Simulation summary

## isolated Mn adatom on strained Cu(110) (in-plane ε_xx = ε_yy = −1.5%)
DFT (PBEsol) results
remark: not checked against measurements
lowest-barrier direction's hop activation energy: 0.175 eV
E_d (hopping, second easiest direction): 1.206 eV
exchange-mechanism migration barrier of the adatom at the surface: 0.208 eV

## amorphous In-Ga-Zn-O (In:Ga:Zn = 1:3:6), Zn atom (bonded to 4 O; 2.33 Å from the defect) at interstitial H (charge +1; as a hydroxyl; nearest metals Zn at 2.3 Å, Zn at 2.4 Å, Ga at 2.5 Å, Zn at 2.6 Å and Ga at 2.7 Å)
DFT (r2SCAN) results
remark: not checked against measurements; a learned potential made the glass; without the cell's charged background, about 0.2 eV higher per unit of positive charge; with the core hole its sign may differ
initial-state Zn 1s binding energy relative to the average for zinc in the defect-free film: 0.26 eV
initial-state chemical shift of the Zn 1s XPS binding energy from the same atom's defect-free value: 0.16 eV

## a-InGaO (In:Ga = 1:1), In atom (bonded to 6 O; 3.16 Å from the defect) at interstitial H (charge -1; as a hydroxyl; nearest metals Ga at 2.3 Å, Ga at 2.5 Å, In at 2.5 Å, In at 3.2 Å and In at 3.2 Å)
DFT (r2SCAN) results
remark: such values missed their lab check, which had only other elements; a learned potential made the glass; metals trap two of the electrons, and in HSE06 such forms are almost never as stable as charge +1; includes a lasting rearrangement of the glass
indium-115 quadrupolar coupling C_Q: -239 MHz
EFG tensor asymmetry: 0.55

## amorphous Ga-Zn oxide (Ga:Zn = 1:2), Ga atom (with a share of the trapped electrons; neighbours O at 1.93, 1.96 and 2.01 Å; nearest metal Zn at 2.57 Å; 1.7 Å from the defect) at an O vacancy holding one H (charge -1; as H on metal; the missing O was bonded to 1 Ga and 3 Zn; nearest metals Zn at 1.3 Å, Ga at 1.7 Å, Zn at 2.0 Å, Zn at 2.1 Å and Zn at 3.2 Å)
DFT (r2SCAN) results
remark: such values missed their lab check; a learned potential made the glass; it may ionize in a larger cell; metals trap two of the electrons, and in HSE06 such forms are almost never as stable as charge +1
gallium-71 quadrupolar coupling C_Q: -28.0 MHz
EFG tensor asymmetry: 0.42

## Sn-doped AlP (F-43m, 3.8×10²⁰ cm⁻³, 1.56% of Al sites substituted), periodic neutral impurities, r2SCAN lattice of the undoped host, spin-orbit coupling neglected
TASK on r2SCAN geometries results
remark: not checked against measurements
valence-band shift ΔE_v relative to the undoped crystal, aligned at the host cores: -0.019 eV
spectral weight retained by the valence band edge: 99 %
Sn character of the VBM: 0.3 %
ΔE_CBM (doped minus undoped, host cores aligned): -0.049 eV
unfolded weight at the conduction band edge E_c: 99 %
proportion of the CBM wavefunction residing on Sn: 3.1 %

## amorphous ZnSnO3, reaction Sn-O + H2O → Sn-OH + H-O of one molecule with one Sn-O bond, at one 2.13 Å bond picked as typical, with the attacked Sn bonded to 6 O, and the leaving O to 1 Zn and 2 Sn at angles of 102° and 134° to the bond
PBE0-D3(BJ) on r2SCAN+rVV10 geometries results
remark: a learned potential made the glass; the molecule falls apart with no barrier; the attacked bond doesn't fully break
calculated supercell band gap at Γ in the product state: 2.84 eV

## the reaction Ir(CH3C(O)CHC(CH2)O)(acac)2* → Ir(acac)2* + CH3C(O)CHC(CH2)O* on Ir(100), acac: acetylacetonate
r2SCAN+rVV10//rev-vdW-DF2 results
remark: the same calculation in rev-vdW-DF2 missed its lab check; the barrier may be too low, as DFT didn't follow the whole path
activation energy from the adsorbed reactant: 0.89 eV

## amorphous In-Ga-Zn-O (In:Ga:Zn = 3:1:1), In atom (bonded to 6 O; 3.07 Å from the defect) at an O vacancy with one H 2.2 Å away (charge -1; as H on metal; the missing O was bonded to 2 In and 1 Zn; the metals nearest to the vacant site are In at 1.6 Å, Zn at 1.7 Å, In at 2.4 Å, Ga at 3.3 Å and In at 3.5 Å)
LAK on r2SCAN geometries results
remark: such values missed their lab check, which had only other elements; a learned potential made the glass; it may ionize in a larger cell; metals trap two of the electrons, and in HSE06 such forms are almost never as stable as charge +1
indium-115 quadrupolar coupling C_Q: 197 MHz

## initially bare 4H-SiC(11-20), after adsorbing 1.9 H per nm², reaction 1/2 H2(g) → H(surface), 1.07 nm² cell
rev-vdW-DF2//r2SCAN+rVV10 results
remark: r2SCAN+rVV10 missed its lab check on metals
integral reaction energy at this coverage, averaged from zero coverage: -1.20 eV

## an adatom of Si on free-standing monolayer phosphorene
rev-vdW-DF2 results
remark: not checked against measurements
formation energy when neutral (from diamond-structure Si): 1.64 eV

## a-GaZnO (Ga:Zn = 2:1), Zn atom (with a share of the trapped electrons; neighbours O at 1.91, 1.93 and 2.45 Å; nearest metal Ga at 2.39 Å; 2.9 Å from the defect) at interstitial H (charge -1; as a hydroxyl; nearest metals Ga at 2.5 Å, Zn at 2.6 Å, Ga at 2.7 Å, Zn at 2.7 Å and Zn at 2.9 Å)
DFT (r2SCAN) results
remark: such values missed their lab check; a learned potential made the glass; metals trap two of the electrons; includes a lasting rearrangement of the glass
⁶⁷Zn quadrupolar coupling constant C_Q: 44.1 MHz
EFG tensor asymmetry: 0.29

## a-InZnO (In:Zn = 1:3), O atom (bonded to 1 In and 3 Zn at 1.95 to 2.13 Å), quenched sample no. 6, free of defects
HSE06 on r2SCAN geometries results
remark: such values missed their lab check; a learned potential made the glass
¹⁷O quadrupolar coupling constant C_Q: -1.98 MHz

## aluminum nitride (AlN), Zn substitutional on Al paired with a S substitutional on N, charge +1, spin 1/2, about Cs symmetry, nucleus: S with 3 Al at 2.19 to 2.27 Å and 1 Zn at 2.23 Å, part of the defect, 3.22 Å from the atom with the most spin
r2SCAN on HSE06 geometries results
C_Q(³³S): -3.26 MHz
atomic spin population (Voronoi partitioning): 0.037 electrons

## carbon interstitial near the interface of nitrided SiO2 on polar 4H-SiC surfaces, 5.9 Å into the 4H-SiC from interface 1, the Si face, (0001), of 4H-SiC against nitrided SiO2, bonded to 1 C + 2 Si at charge +2, bonded to 1 C + 3 Si at charge -2
hybrid DFT (HSE06) results
remark: one site in one model; its rebonding leaves an atom further out short of a bond; this method missed its lab check
0/-1 CTL referenced to the 4H-SiC VBM: 2.42 eV
depth of the 0/-1 charge transition level below the conduction band edge of 4H-SiC: 0.72 eV
(0/-1) charge transition level above the VBM of amorphous SiO2: 4.91 eV
E_c − E(0/-1), amorphous SiO2: 2.56 eV
-1/-2 CTL referenced to the 4H-SiC VBM: 2.57 eV
depth of the -1/-2 charge transition level below the conduction band edge of 4H-SiC: 0.57 eV

## rock-salt lead(II) selenide (Fm-3m, #225), Mn substitutional on Pb
DD-RSH-CAM results
distance between Mn and its nearest neighbor Se in the 0 charge state: 2.76 Å
Δr(Mn) from the lattice site, q = 0: 0.03 Å

## Zr-site co-substituted BaZrO3 perovskite (1 Mg + 2 Ta, 8-f.u. cell), minimum-energy arrangement found, unstressed, SG P4/m, axes of the pseudocubic cell labeled a ≤ b ≤ c, single domain, T = 0 K, fixed strain
DFT (PBEsol) results
remark: not checked against measurements
large-signal ε_r (E ∥ c, ±1 MV/cm): 55.9
induced polarization along c at 1 MV/cm: 4.86 μC/cm²
stored energy density at 1 MV/cm along the c axis: 2.40 J/cm³